Crystal; System; Functional; Remark; Result
amorphous InGaZnO4 of low density (5.53 g/cm³); "O atom (neighbours Ga at 1.86 Å (which has 4 O), Ga at 1.89 Å (3 O), Zn at 2.11 Å (3 O), Zn at 2.11 Å (4 O); 3.13 Å from the defect) at an O vacancy holding one H (charge -1; as H on metal; the missing O was bonded to 3 In and 1 Ga; nearest metals Ga at 1.9 Å, In at 2.6 Å, In at 2.7 Å, In at 3.1 Å and Ga at 3.2 Å)"; r²SCAN; "such values missed their lab check; a learned potential made the glass; metals trap two of the electrons, and in HSE06 such forms are almost never as stable as charge +1; includes a lasting rearrangement of the glass"; "quadrupole coupling C_Q of ¹⁷O 3.87 MHz; field-gradient asymmetry η 0.60"
non-crystalline In₂O₃; "O atom (bonded to 3 In; 3.14 Å from the defect) at interstitial H (charge -1; as a hydroxyl; nearest metals In at 2.7 Å, In at 2.9 Å, In at 2.9 Å, In at 3.0 Å and In at 3.2 Å)"; r²SCAN; "such values missed their lab check; a learned potential made the glass; the structure isn't a minimum in HSE06; it may ionize in a larger cell; metals trap two of the electrons, and in HSE06 such forms are almost never as stable as charge +1; includes a lasting rearrangement of the glass"; "quadrupole coupling C_Q of ¹⁷O 4.10 MHz; field-gradient asymmetry η 0.16"
amorphous In-Ga-Zn oxide (In:Ga:Zn = 1:2:1); "O atom (of a hydroxyl; neighbours Ga at 1.95 Å (which has 3 O), In at 2.14 Å (6 O); H at 1.008 Å; 1.01 Å from the defect) at interstitial H (charge -1; as a hydroxyl; nearest metals Ga at 2.4 Å, In at 2.5 Å, Ga at 2.8 Å, Ga at 2.9 Å and In at 3.0 Å)"; HSE06 on r²SCAN geometries; "such values missed their lab check; a learned potential made the glass; it may ionize in a larger cell; metals trap two of the electrons, and in HSE06 such forms are almost never as stable as charge +1; includes a lasting rearrangement of the glass"; "quadrupole coupling C_Q of ¹⁷O 3.84 MHz; field-gradient asymmetry η 0.54"
a-InGaO (In:Ga = 1:2); O atom (bonded to 2 In and 1 Ga at 1.82 to 2.11 Å), pristine, quenched model 1; r²SCAN; "such values missed their lab check; a learned potential made the glass"; "quadrupole coupling C_Q of ¹⁷O 5.00 MHz; field-gradient asymmetry η 0.20"
a-InGaZnO (In:Ga:Zn = 2:1:1); "O atom (of a hydroxyl; neighbours Ga at 1.89 Å (which has 4 O), Zn at 2.17 Å (5 O), In at 2.19 Å (5 O); H at 1.012 Å; 1.01 Å from the defect) at interstitial H (charge +1; as a hydroxyl; nearest metals Ga at 2.5 Å, In at 2.6 Å, In at 2.6 Å, Zn at 2.8 Å and In at 2.9 Å)"; HSE06 on r²SCAN geometries; "such values missed their lab check; a learned potential made the glass"; "quadrupole coupling C_Q of ¹⁷O -4.61 MHz; field-gradient asymmetry η 0.84"
a-InGaZnO (In:Ga:Zn = 2:2:1); O atom (bonded to 1 In and 2 Ga at 1.87 to 2.14 Å), pristine, quenched model 3; r²SCAN with semicore states; "such values missed their lab check; a learned potential made the glass"; quadrupole coupling C_Q of ¹⁷O 5.23 MHz
a-InGaO (In:Ga = 3:1); O atom (bonded to 3 Ga at 1.87 to 1.98 Å), pristine, quenched model 1; HSE06 on r²SCAN geometries; "such values missed their lab check; a learned potential made the glass"; quadrupole coupling C_Q of ¹⁷O 3.92 MHz
a-InZnO (In:Zn = 1:1); O atom (bonded to 1 In and 3 Zn at 1.94 to 2.17 Å), pristine, quenched model 4; LAK on r²SCAN geometries; "such values missed their lab check; a learned potential made the glass"; quadrupole coupling C_Q of ¹⁷O 3.36 MHz
amorphous In-Ga-Zn oxide (In:Ga:Zn = 1:1:4); "O atom (bonded to 1 In, 1 Ga and 2 Zn; 3.69 Å from the defect) at interstitial H (charge -1; as a hydroxyl; nearest metals Zn at 2.3 Å, In at 2.6 Å, Ga at 2.7 Å, In at 2.8 Å and Ga at 2.8 Å)"; LAK on r²SCAN geometries; "such values missed their lab check; a learned potential made the glass; it may ionize in a larger cell; metals trap two of the electrons, and in HSE06 such forms are almost never as stable as charge +1"; quadrupole coupling C_Q of ¹⁷O -1.71 MHz
a-GaZnO (Ga:Zn = 1:5); "O atom (bonded to 1 Ga and 2 Zn; to 1 Ga and 3 Zn without the defect; 3.63 Å from the defect) at interstitial H (charge +1; as a hydroxyl; nearest metals Zn at 2.3 Å, Zn at 2.4 Å, Zn at 2.5 Å, Zn at 2.7 Å and Zn at 2.7 Å)"; r²SCAN; "such values missed their lab check; a learned potential made the glass; includes a lasting rearrangement of the glass"; "quadrupole coupling C_Q of ¹⁷O 4.10 MHz; field-gradient asymmetry η 0.19"
a-InZnO (In:Zn = 1:2); O atom (bonded to 2 In and 2 Zn at 1.94 to 2.20 Å), pristine, quenched model 2; r²SCAN with semicore states; "such values missed their lab check; a learned potential made the glass; the sign means little, as η is near 1"; quadrupole coupling C_Q of ¹⁷O -1.29 MHz
amorphous Ga2O3; "O atom (bonded to 4 Ga; 2.95 Å from the defect) at an O vacancy holding one H (charge +1; as H on metal; the missing O was bonded to 3 Ga; nearest metals Ga at 1.7 Å, Ga at 1.9 Å, Ga at 2.5 Å, Ga at 3.1 Å and Ga at 3.5 Å)"; LAK on r²SCAN geometries; "such values missed their lab check; a learned potential made the glass"; quadrupole coupling C_Q of ¹⁷O 2.45 MHz
a-GaZnO (Ga:Zn = 5:1); "O atom (bonded to 2 Ga and 1 Zn; 3.41 Å from the defect) at an O vacancy (charge 0; the missing O was bonded to 2 Ga and 2 Zn; nearest metals Zn at 1.6 Å, Ga at 1.6 Å, Zn at 2.2 Å, Ga at 2.3 Å and Ga at 3.2 Å)"; HSE06 on r²SCAN geometries; "such values missed their lab check; a learned potential made the glass"; quadrupole coupling C_Q of ¹⁷O 3.45 MHz
a-GaZnO (Ga:Zn = 1:2); "O atom (bonded to 4 Zn; 2.88 Å from the defect) at an O vacancy holding one H (charge -1; as H on metal; the missing O was bonded to 4 Zn; nearest metals Zn at 1.6 Å, Zn at 1.8 Å, Zn at 1.9 Å, Zn at 2.1 Å and Zn at 2.9 Å)"; HSE06 on r²SCAN geometries; "such values missed their lab check; a learned potential made the glass; it may ionize in a larger cell; metals trap two of the electrons, and in HSE06 such forms are almost never as stable as charge +1"; quadrupole coupling C_Q of ¹⁷O 2.10 MHz
a-InZnO (In:Zn = 1:3); "O atom (bonded to 2 In and 2 Zn; 3.88 Å from the defect) at interstitial H (charge -1; as a hydroxyl; nearest metals Zn at 2.2 Å, Zn at 2.3 Å, In at 2.5 Å, In at 2.6 Å and In at 2.6 Å)"; LAK on r²SCAN geometries; "such values missed their lab check; a learned potential made the glass; it may ionize in a larger cell; metals trap two of the electrons, and in HSE06 such forms are almost never as stable as charge +1; includes a lasting rearrangement of the glass"; quadrupole coupling C_Q of ¹⁷O 1.69 MHz
a-InGaZnO (In:Ga:Zn = 3:1:2); "O atom (bonded to 1 Ga and 3 Zn; 3.46 Å from the defect) at an O vacancy (charge +2; the missing O was bonded to 1 In, 1 Ga and 2 Zn; nearest metals Zn at 2.6 Å, Zn at 2.9 Å, Ga at 3.1 Å, In at 3.1 Å and In at 3.4 Å)"; HSE06 on r²SCAN geometries; "such values missed their lab check; a learned potential made the glass; includes a lasting rearrangement of the glass"; quadrupole coupling C_Q of ¹⁷O 3.60 MHz
a-InGaZnO (In:Ga:Zn = 5:1:6); "O atom (bonded to 3 In and 1 Zn; 3.19 Å from the defect) at an O vacancy holding two H (charge 0; as two H on metals; the missing O was bonded to 1 In, 1 Ga and 1 Zn; nearest metals Zn at 1.9 Å, Ga at 1.9 Å, In at 2.3 Å, Zn at 3.4 Å and Zn at 3.5 Å)"; HSE06 on r²SCAN geometries; "such values missed their lab check; a learned potential made the glass"; quadrupole coupling C_Q of ¹⁷O 2.31 MHz
a-InZnO (In:Zn = 5:1); O atom (bonded to 4 In at 2.17 to 2.29 Å), pristine, quenched model 2; r²SCAN with semicore states; "such values missed their lab check; a learned potential made the glass"; quadrupole coupling C_Q of ¹⁷O 2.70 MHz
a-InGaZnO (In:Ga:Zn = 1:3:6); "O atom (bonded to 1 Ga and 2 Zn; 2.80 Å from the defect) at an O vacancy holding two H (charge 0; as two H on metals; the missing O was bonded to 1 Ga and 3 Zn; nearest metals Ga at 1.9 Å, Zn at 2.0 Å, Zn at 2.0 Å, Zn at 2.3 Å and Ga at 3.4 Å)"; LAK on r²SCAN geometries; "such values missed their lab check; a learned potential made the glass; the sign means little, as η is near 1"; quadrupole coupling C_Q of ¹⁷O 4.03 MHz
a-GaZnO (Ga:Zn = 2:1); O atom (bonded to 1 Ga and 2 Zn at 1.81 to 2.01 Å), pristine, quenched model 2; HSE06 on r²SCAN geometries; "such values missed their lab check; a learned potential made the glass"; quadrupole coupling C_Q of ¹⁷O 3.50 MHz
amorphous In-Zn oxide (In:Zn = 2:1); "O atom (bonded to 2 In and 2 Zn; to 2 In and 1 Zn without the defect; 3.91 Å from the defect) at interstitial H (charge +1; as a hydroxyl; nearest metals Zn at 2.4 Å, In at 2.7 Å, In at 2.7 Å, Zn at 2.8 Å and In at 2.9 Å)"; LAK on r²SCAN geometries; "such values missed their lab check; a learned potential made the glass; includes a lasting rearrangement of the glass; the sign means little, as η is near 1"; quadrupole coupling C_Q of ¹⁷O 1.50 MHz
amorphous In-Ga oxide (In:Ga = 1:1); "O atom (bonded to 2 In and 1 Ga; 3.20 Å from the defect) (the lower in coupling of 2 such) at an O vacancy (charge 0; the missing O was bonded to 2 In and 1 Ga; nearest metals In at 1.6 Å, In at 1.8 Å, Ga at 2.2 Å, Ga at 3.6 Å and Ga at 3.7 Å)"; LAK on r²SCAN geometries; "such values missed their lab check; a learned potential made the glass"; quadrupole coupling C_Q of ¹⁷O 4.51 MHz
a-InGaZnO (In:Ga:Zn = 1:3:2); "O atom (bonded to 1 In and 3 Zn; 2.78 Å from the defect) at interstitial H (charge +1; as a hydroxyl; nearest metals Zn at 2.4 Å, Zn at 2.5 Å, Ga at 2.6 Å, Zn at 2.7 Å and In at 2.7 Å)"; HSE06 on r²SCAN geometries; "such values missed their lab check; a learned potential made the glass"; quadrupole coupling C_Q of ¹⁷O -1.13 MHz
a-InGaZnO (In:Ga:Zn = 4:2:3); O atom (bonded to 2 In and 1 Ga at 2.03 to 2.16 Å), pristine, quenched model 2; r²SCAN; "such values missed their lab check; a learned potential made the glass"; "quadrupole coupling C_Q of ¹⁷O 4.20 MHz; field-gradient asymmetry η 0.88"
a-InGaZnO (In:Ga:Zn = 5:1:3); "O atom (bonded to 4 In; 3.73 Å from the defect) at an O vacancy (charge 0; the missing O was bonded to 4 In; nearest metals In at 1.8 Å, In at 2.2 Å, In at 2.3 Å, In at 2.5 Å and In at 3.7 Å)"; r²SCAN; "such values missed their lab check; a learned potential made the glass"; "quadrupole coupling C_Q of ¹⁷O 0.85 MHz; field-gradient asymmetry η 0.66"
a-InGaZnO (In:Ga:Zn = 1:1:2); "O atom (bonded to 1 Ga and 3 Zn; 2.82 Å from the defect) at an O vacancy holding one H (charge +1; as H on metal; the missing O was bonded to 2 Ga and 1 Zn; nearest metals Ga at 1.7 Å, Ga at 1.9 Å, Zn at 2.0 Å, In at 3.2 Å and Zn at 3.4 Å)"; r²SCAN; "such values missed their lab check; a learned potential made the glass"; "quadrupole coupling C_Q of ¹⁷O 2.50 MHz; field-gradient asymmetry η 0.76"
a-InGaZnO (In:Ga:Zn = 2:1:3); "O atom (of a hydroxyl; neighbours In at 2.11 Å (which has 5 O), In at 2.25 Å (6 O); H at 0.980 Å; 0.98 Å from the defect) at interstitial H (charge -1; as a hydroxyl; nearest metals In at 2.5 Å, Zn at 2.7 Å, In at 2.8 Å, In at 2.8 Å and In at 3.1 Å)"; HSE06 on r²SCAN geometries; "such values missed their lab check; a learned potential made the glass; it may ionize in a larger cell; metals trap two of the electrons, and in HSE06 such forms are almost never as stable as charge +1; includes a lasting rearrangement of the glass"; "quadrupole coupling C_Q of ¹⁷O -5.85 MHz; field-gradient asymmetry η 0.58"
a-InGaZnO (In:Ga:Zn = 3:2:1); "O atom (bonded to 1 In, 2 Ga and 1 Zn; 2.82 Å from the defect) at an O vacancy (charge 0; the missing O was bonded to 2 In, 1 Ga and 1 Zn; nearest metals Zn at 1.7 Å, Ga at 1.7 Å, In at 2.6 Å, In at 3.0 Å and In at 3.7 Å)"; r²SCAN; "such values missed their lab check; a learned potential made the glass"; "quadrupole coupling C_Q of ¹⁷O 1.90 MHz; field-gradient asymmetry η 0.52"